Computed values

r2SCAN+rVV10 on rescaled r2SCAN geometries gives the point defect N_i in V in No. 229 (P_NH3 = P_H2 = 1 bar, solid solution only, compounds not considered) (remark: the same calculation in r2SCAN missed its lab check on heats of solution; run without spin, though r2SCAN would give the crystal moments; beyond the dilute limit, so only a formal value) a log10 of the solubility in N atoms per host atom (100 °C) of 38.5, a log10 of the solubility in N atoms per host atom (400 °C) of 22.0 and a log10 of the solubility in N atoms per host atom (800 °C) of 14.6.

optB88-vdW//r2SCAN+rVV10 gives a full inhibitor layer of butyl(dimethylamino)dimethylsilane (bound by SiMe2(nBu)(NMe2) → SiC8H20N* + ½ H2) on bare Mo(110) (1.54 nm² cell, 2.0 molecules per nm²) (remark: r2SCAN+rVV10 missed its lab check on layers' densities and losses) a mean reaction energy per molecule of -1.43 eV and a reaction energy of putting back the most weakly held molecule of -0.95 eV.

r2SCAN+rVV10 gives a vacancy of Se beside a vacancy of Se across the layer in free-standing monolayer SnSe (puckered) (remark: an unsure charge correction; such values missed their lab check) a transition level above valence band (+2/0) of 0.26 eV, a transition level below conduction band (+2/0) of 1.13 eV and a transition level relative to the vacuum level (+2/0) of -4.40 eV.

transition-state theory on r2SCAN+rVV10 gives the reaction Ti-O + H2O → Ti-OH + H-O of one molecule with one Ti-O bond in amorphous TiO2 network (one bond chosen for a low-lying TS, d(Ti–O) = 1.92 Å, ∠Ti–O–Ti = 105° and 114° from this bond, 5 O on the attacked Ti, 3 Ti on the leaving O) (remark: not checked against measurements; a learned potential made the glass; other bonds change too; may be several orders of magnitude too high; the search is unsure in glasses with a metal; the attacked bond doesn't fully break; no tunnelling or back reaction) a log10 of the rate constant in s⁻¹ (once the molecule is beside the bond, 25 °C) of 4.5 and a log10 of the rate per bond in s⁻¹ (in equilibrium with the gas at 1 bar, 25 °C) of 4.5.

HSE06 predicts that oxygen substituting for sulfur in a free-standing 2H Janus WSSe single layer (remark: not checked against measurements) has a formation energy when neutral (from O2 gas and α-S) of -0.92 eV.

r²SCAN gives hexagonal GaN (P63mc) in which Se substitutes for 2.08% of the N (dopant concentration 9.2×10²⁰ cm⁻³) (regularly spaced neutral dopants, constrained to the pristine r2SCAN cell, no SO coupling) (remark: not checked against measurements) a Fermi level above the conduction band edge (undoped host with as many electrons in rigid bands) of 1.173 eV and a density of states at the Fermi level (undoped host with as many electrons in rigid bands) of 1.7e+21 per eV per cm³.

r²SCAN predicts that NbIr intermetallic in No. 51 (crystal structure from r²SCAN, cell edges b, c, a in order of increasing length) has a product ρλ of resistivity and mean free path (constant mean free path, along a) of 10.9 ×10⁻¹⁶ Ω m², a product ρλ of resistivity and mean free path (constant mean free path, along b) of 6.61 ×10⁻¹⁶ Ω m², a product ρλ of resistivity and mean free path (constant mean free path, along c) of 8.51 ×10⁻¹⁶ Ω m² and a product ρλ of resistivity and mean free path (constant mean free path, from the conductivity's mean over directions) of 8.32 ×10⁻¹⁶ Ω m².

r2SCAN with semicore states gives an O atom (bonded to 1 In, 1 Ga and 2 Zn at 1.97 to 2.12 Å) in amorphous 2:1:2 indium-gallium-zinc oxide (no defects, quench #4) (remark: such values missed their lab check; a learned potential made the glass) a quadrupole coupling C_Q of ¹⁷O of 2.18 MHz.